D019 Ni3Sn, Cd_Ni, 1 in 18 by r²SCAN → density of states within about 0.4 eV of the Fermi level 0.718 states/eV per atom